Simulation summary

HSE gives the Ni_Ge defect in rutile GeO2 (charge -1, spin 1/2, about D2h symmetry, nucleus: Ge with 6 O at 1.85 to 1.92 Å, 2.84 Å from the atom with the most spin, mean of 2 alike) a C_Q(⁷³Ge) of -21.5 MHz, an electric field gradient asymmetry parameter of 0.86 and a N↑ − N↓ in the atom's Voronoi cell of 0.000 electrons.